Relaxed structures from a DFT study of the recoil ejection of CuI from the surface of initially bare Cu(111), then modified (added I: 6.1 per nm²)

They can include metastable forms, forms that only their symmetry keeps from distorting, and reference structures, such as a clean host or a free molecule. Many lattices were held, and may come from another functional. Learned potentials proposed many of the starting structures, and made any amorphous part.

A slab (60 Cu and 4 I atoms), relaxed in r2SCAN with the first 24 atoms held:
64
Lattice="8.7209 0 0 -4.3605 7.5525 0 0 0 24.4" pbc="T T F"
Cu 2.907 0 2
Cu 7.267 0 2
Cu 0.727 1.259 2
Cu 5.087 1.259 2
Cu -1.454 2.518 2
Cu 2.907 2.518 2
Cu 0.727 3.776 2
Cu 5.087 3.776 2
Cu -1.454 5.035 2
Cu 2.907 5.035 2
Cu -3.634 6.294 2
Cu 0.727 6.294 2
Cu 1.454 0 4.056
Cu 5.814 0 4.056
Cu -0.727 1.259 4.056
Cu 3.634 1.259 4.056
Cu 1.453 2.518 4.056
Cu 5.814 2.518 4.056
Cu -0.727 3.776 4.056
Cu 3.634 3.776 4.056
Cu -2.907 5.035 4.056
Cu 1.453 5.035 4.056
Cu -0.727 6.294 4.056
Cu 3.634 6.294 4.056
Cu 2.182 1.257 6.107
Cu 6.542 1.257 6.107
Cu -0.002 2.518 6.107
Cu 4.358 2.518 6.107
Cu 2.178 3.772 6.098
Cu 6.538 3.772 6.098
Cu 0.002 5.033 6.107
Cu 4.362 5.034 6.107
Cu -2.182 6.294 6.107
Cu 2.178 6.294 6.107
Cu -0.003 7.548 6.098
Cu 4.358 7.548 6.098
Cu 0.724 1.254 8.141
Cu 5.084 1.254 8.141
Cu -1.456 5.03 8.141
Cu 2.904 5.03 8.141
Cu 2.903 2.515 8.179
Cu 7.263 2.515 8.179
Cu 0.727 3.772 8.179
Cu 5.087 3.772 8.179
Cu 0.723 6.292 8.179
Cu 5.083 6.292 8.179
Cu -1.454 7.548 8.179
Cu 2.907 7.548 8.179
Cu 3.624 1.248 10.206
Cu 7.984 1.248 10.206
Cu 1.452 2.516 10.211
Cu 5.813 2.516 10.211
Cu -0.732 3.762 10.206
Cu 3.629 3.762 10.206
Cu 1.443 5.024 10.206
Cu 5.804 5.024 10.206
Cu -0.728 6.292 10.211
Cu 3.632 6.292 10.211
Cu -2.912 7.539 10.206
Cu 1.448 7.539 10.206
I 0.723 1.254 12.43
I 5.084 1.254 12.43
I -1.457 5.03 12.43
I 2.904 5.031 12.43
